Calculated properties

r2SCAN and r2SCAN+rVV10 gives rock-salt CsCl (Fm-3m) a highest polar longitudinal frequency of 161 cm-1. Experiment gives CsCl (CsCl type, Pm-3m) a zone-centre LO phonon of 161 cm⁻¹.

DFT (r2SCAN) predicts that LaRu2As2 (I4/mmm) has a rms displacement along one axis at 298 K (La) of 0.091 Å, a rms displacement along one axis at 298 K (Ru) of 0.105 Å and a rms displacement along one axis at 298 K (As) of 0.098 Å.

DFT (r2SCAN) gives Sr2Mn3Bi2O2 (I4/mmm) a volume of 20.8 Å³ per atom.

DFT (r2SCAN) predicts that Mg4HgS5 (R3m) has a nearest neighbours (Mg–S) of 2.45 Å and a nearest neighbours (Hg–S) of 2.54 Å.

DFT (r2SCAN) gives Li2B3O4F3 (P2_12_12_1) a largest longitudinal e of 0.06 C/m², a largest longitudinal d of 2.9 pC/N, a largest shear d of 8.6 pC/N, a size of hydrostatic d of 0.0 pC/N, a largest longitudinal g of 79.4 mV m/N and a largest thickness coupling k2 of 0.1 %.

DFT (r2SCAN) predicts that Ca2MoN3 (P-1) has a highest phonon frequency of 917 cm-1, a highest longitudinal phonon frequency at gamma of 916 cm-1, a mean phonon frequency of 338 cm-1, a Debye temperature of the mean phonon frequency of 649 K, a widest phonon gap of 111 cm-1 and a zero point energy of 62.9 meV/atom.

r2SCAN+rVV10 gives La3CuSiSe7 (P6_3) an energy above hull of 0.0 meV/atom, a cohesive energy of 5.08 eV/atom and a density of 5.81 g/cm³. When it is measured, the density is 5.836 g/cm³ (hexagonal, calculated from X-ray cell).

DFT (r2SCAN) gives BaY4Si5O17 (P2_1/m) an electron Frohlich coupling of 2.58, an electron polaron binding of 159 meV, an electron polaron mass of 0.84 m_e and a mean longitudinal polar phonon of 59 meV.

DFT (r2SCAN) gives C40 TiSi2 (P6222) (at 600 K) a frequency below which heat is carried in 100 nm grains (50%) of 160 cm-1 and a frequency below which heat is carried in 100 nm grains (90%) of 286 cm-1.

DFT (r2SCAN) gives Ti2ZnN MAX phase a highest phonon energy of 77 meV.

DFT (r2SCAN) predicts that C15 CaIr2 (Fd-3m) has a states at Fermi level with spin-orbit coupling of 0.90 per eV per atom and a cohesive energy with spin-orbit coupling of 5.49 eV/atom.

hybrid DFT (HSE06) gives electrons as charge carriers in scandium tungstate (Sc2W3O12) (Pbcn) a highest power factor over relaxation time (300 K) of 9.3 ×10¹⁰ W/(m K² s), a highest power factor over relaxation time (600 K) of 15 ×10¹⁰ W/(m K² s) and a highest power factor over relaxation time (900 K) of 17 ×10¹⁰ W/(m K² s).